Simulation summary

[r2SCAN] low-density non-crystalline InGaZnO4 (mass density 5.24 g/cm³), O atom (bonded to 1 In, 1 Ga and 1 Zn; 2.90 Å from the defect) at an O vacancy holding two H (charge 0; as two H on metals; the missing O was bonded to 1 In, 1 Ga and 1 Zn; nearest metals Ga at 1.7 Å, Zn at 2.0 Å, In at 2.6 Å, Zn at 3.0 Å and In at 3.6 Å) (remark: such values missed their lab check; a learned potential made the glass; includes a lasting rearrangement of the glass): ¹⁷O NMR quadrupolar coupling parameter C_Q = 5.41 MHz, asymmetry η_Q of the quadrupole coupling tensor = 0.27
[r2SCAN with semicore states] amorphous multicomponent oxide with In, Ga and Zn cations in a mole ratio of 3:2:1, O atom (bonded to 2 In and 1 Ga at 1.81 to 2.22 Å), defect-free, quenched sample 3 (remark: such values missed their lab check; a learned potential made the glass; the sign means little, as η is near 1): ¹⁷O NMR quadrupolar coupling parameter C_Q = 5.04 MHz